- Mo2S2SeTe [P3m1], +1% biaxial strain in the (0001) plane: r2SCAN+rVV10 min. optical phonon freq. at Γ (imag. as negative) 25.98 cm⁻¹
- GaAlAsSb [R3m], at 1 GPa: PBE min. optical phonon freq. at Γ (imag. as negative) 54.42 cm⁻¹
- Na₄SSe [#123], -1% biaxial strain in the (001) plane: PBEsol min. optical phonon freq. at Γ (imag. as negative) 115.6 cm⁻¹
- rhombohedral graphite (carbon): rev-vdW-DF2 min. optical phonon freq. at Γ (imag. as negative) 852.6 cm⁻¹
- InCuGa₂O₄ [#187]: PBEsol min. optical phonon freq. at Γ (imag. as negative) 48.94 cm⁻¹
- WMoO6 [Pmc21]: rVV10 min. optical phonon freq. at Γ (imag. as negative) 42.65 cm⁻¹
- Sb₂S₃ (diantimony trisulfide), sheet, +1% biaxial strain in its plane: PET-OMat-S (machine-learned potential) min. optical phonon freq. at Γ (imag. as negative) 44.76 cm⁻¹
- CdZnO₂ [#160]: PET-MAD-S 1.6 (machine-learned potential) min. optical phonon freq. at Γ (imag. as negative) 63.37 cm⁻¹
- NbOI₂ (niobium oxydiiodide) [#5]: MACE-MPA-0+D3(BJ) (machine-learned potential) min. optical phonon freq. at Γ (imag. as negative) 47.22 cm⁻¹
- HgZnTe₂ [#160]: PET-OMat-S (machine-learned potential) min. optical phonon freq. at Γ (imag. as negative) 27.88 cm⁻¹
- Zn₂AsBr [#160], +2.25% uniaxial strain along [11-20], other dimensions held: PET-OMAD-S (machine-learned potential) min. optical phonon freq. at Γ (imag. as negative) 36.59 cm⁻¹
- HfZr₂SiO₈ [#6]: MACE-MPA-0 (machine-learned potential) min. optical phonon freq. at Γ (imag. as negative) -255.5 cm⁻¹